First-principles data

monoclinic InGa$_{3}$O$_{6}$ (space group Cm), +4.5% biaxial strain in the (001) plane / PBE (remark: doubtful) / hole eff. mass (directional harmonic avg.): 1.589 m0